Calculated properties

r²SCAN+rVV10 gives a 4-atom Sb cluster on bare GaAs(110) (lowest heaped or upright form) a shortest Sb-Sb distance within the cluster of 2.86 Å, a shortest distance to a surface As atom of 2.60 Å, a net Bader charge on the cluster of 0.18 e, a net Hirshfeld spin moment on the cluster of 0.0 μB and an adhesion energy against the free cluster frozen in this shape (positive if bound) of 4.06 eV.

r²SCAN on r²SCAN+rVV10 geometries predicts that a surface O atom (bonded to Hf, and to Zr of the adsorbate; accepting an H bond from O; level with the adsorbate-free surface's top heavy atom) beside the adsorbed product of the step O-Zr(C5H5)(NMe2)2* + H2O → O-Zr(C5H5)(NMe2)(OH)* + HNMe2 (earlier: ZrCp(NMe2)3 binds at O-H and loses NMe2 as HNMe2) on hydroxylated m-HfO2(-111) with terminal and bridging OH coverages of 2.3 and 2.3 nm⁻² (coverage 0.76 per nm²) (remark: the product may have lower forms) has a Bader charge of O (ground state) of -1.24 e and a Bader charge of O (with the core hole, counting its charge) of -0.77 e.

r²SCAN+rVV10 predicts that P42/nmc-phase Hf0.5Zr0.5O2 whose cation sites are 12.5% Ga and whose O sites are 3.12% vacant, the vacancies compensating the dopant (clamped to the polar phase's (001) plane at 0% biaxial strain, in its own lowest orientation, one quasi-random Hf14Zr14Ga4O62 cell) (remark: this method missed its lab check; the tetragonal cell is distorted, and is tetragonal only on average) has an energy relative to the polar Pca21 film of -20.8 meV per formula unit.

r²SCAN gives an O atom (bonded to 1 In and 2 Ga; 3.75 Å from the defect) at an O vacancy holding two H (charge 0; as two H on metals; the missing O was bonded to 1 In and 2 Ga; nearest metals Ga at 2.1 Å, In at 2.1 Å, Ga at 2.4 Å, Ga at 3.2 Å and In at 3.7 Å) in amorphous In-Ga-Zn oxide (In:Ga:Zn = 3:2:1) (remark: such values missed their lab check; a learned potential made the glass) a quadrupole coupling C_Q of ¹⁷O of 5.94 MHz and a field-gradient asymmetry η of 0.11.

DD-r²SCAN gives substitutional La on the Zr site complexed with substitutional Nb on the Zr site in monoclinic ZrO2 [P21/c] (in its lowest form at each charge) (remark: not checked against measurements) a relaxation volume (charge -1, Fermi level at the valence band top) of 11.2 Å³ and a relaxation volume (charge -1, Fermi level at the conduction band bottom) of 10.9 Å³.

r²SCAN gives Ca on Li's site in ferroelectric LiNbO3 [R3c] a distance from the Ca atom to its nearest neighbour, O (charge +1) of 2.19 Å and a displacement of the Ca atom from the lattice site (charge +1) of 0.28 Å.

r²SCAN+rVV10//rev-vdW-DF2 gives the reaction Rh(Cp)* → Rh(cyclo[CCHCHCHCH])* + H* on Rh(100) (remark: the same calculation in rev-vdW-DF2 missed its lab check) an activation barrier from the adsorbed reactant of 0.69 eV.

r²SCAN gives an O atom (bonded to 2 In and 1 Ga; to 3 In and 1 Ga without the defect; 3.93 Å from the defect) at an O vacancy holding one H (charge -1; as H on metal; the missing O was bonded to 2 In and 2 Ga; nearest metals In at 1.9 Å, Ga at 1.9 Å, Ga at 2.1 Å, In at 2.6 Å and Ga at 3.5 Å) in a-In-Ga-O (cation ratio In:Ga = 2:1) (remark: not checked against measurements; a learned potential made the glass; metals trap two of the electrons, and in HSE06 such forms are almost never as stable as charge +1; without the cell's charged background, about 0.2 eV higher per unit of positive charge; with the core hole its sign may differ) an initial-state O 1s binding-energy shift (relative to its element's mean in the defect-free film) of -0.27 eV and an initial-state O 1s binding-energy shift (relative to the same atom without the defect) of -0.42 eV.

r²SCAN ΔSCF predicts that a W atom (bonded to 1 O at 2.02 Å and 10 W at 2.67 to 3.21 Å; bonded to the added O; 4.4 Å into the electrode from the electrode's other outer plane) at interstitial O (3.6 Å into the electrode from the electrode's outer plane) in a stack of amorphous SiO2 capacitor with W(110) electrodes and 1.8 excess O atoms per nm² (remark: atoms' shifts narrowly missed their lab check; one small model of the interface; the stack has a lower, rebuilt form) has a core-level W 4f binding-energy shift (relative to the same atom without the defect) of 0.21 eV.

RPBE+D4 predicts that diffusion of the Co vacancy along the coincidence interface of B20 CoSi(001) with two sheets of graphene (matched at 4:15 surface cells, rotated by 15°, graphene strained by 0.8% and -3%) (remark: the same calculation in r2SCAN missed its lab check; an idealized interface; not relaxed in its magnetic state; its electronic state is unsure; its dispersion energy is unsure; the saddle's electronic state is unsure; the interface was relaxed in a higher electronic state) has a migration barrier in the easiest direction minus the bulk's of -1.37 eV and a migration barrier in the easiest direction minus the bulk's, plus the segregation energy of -2.05 eV.

CCSD(T)//ωB97X-D3(BJ) predicts that the homogeneous gas-phase protolytic reaction between GeH4 and H2O2 producing GeH3OOH and H2 has a reaction enthalpy at 298 K of -12.7 kJ/mol.

DD-PBE0 on HSE06 geometries predicts that C on Al's site next to Hf on Al's site in α-Al2O3 [R-3c] (charge +1, spin 1/2, about C3 symmetry, nucleus: Al with 6 O at 1.77 to 2.21 Å, 3.0 Å from the atom with the most spin, mean of 3 alike) (remark: this charge is never the stable one) has a net spin on the atom (in its Voronoi cell) of 0.003 electrons.

HSE predicts that substitutional vanadium on the Ga site in ZnGaInO4 [P2/m] (Ga and Zn ordered in rows, charge 0, spin 1, about Cs symmetry, nucleus: V with 5 O at 1.89 to 2.14 Å, part of the defect and with the most spin) has a net spin on the atom (in its Voronoi cell) of 1.855 electrons, a net s spin on the atom (in its PAW sphere) of 0.012 electrons, a net p spin on the atom (in its PAW sphere) of 0.011 electrons and a net d spin on the atom (in its PAW sphere) of 1.822 electrons.

HISS predicts that a Pt interstitial defect in diamond cubic Si [Fd-3m] (net spin 1 μB at charge +1 and 0 μB at charge 0) (remark: from an extrapolated curve; such values missed their lab check) has a relaxation energy (charge +1, from the geometry of charge 0) of 0.15 eV and a Huang Rhys factor (charge +1, from the geometry of charge 0) of 8.3.

PBE0-D3(BJ)//ωB97X-D3(BJ) gives the gas-phase WBr5···SiH(CH3)3 adduct formed prior to ligand exchange to WHBr4 and SiBr(CH3)3 (doublet) (remark: not checked against measurements; strong spin-orbit coupling is left out) an enthalpy at 298 K relative to the separated reactants of -55.0 kJ/mol.

HSE06 on r²SCAN+rVV10 geometries predicts that antipolar orthorhombic Pbca ZrO2 with a praseodymium cation fraction of 6.25% and a compensating oxygen-vacancy concentration of 1.56% of O sites (stress-free, one quasi-random Zr30Pr2O63 cell) (remark: not checked against measurements; 4f levels left out) has a theoretical band gap (counting any defect levels) of 4.95 eV.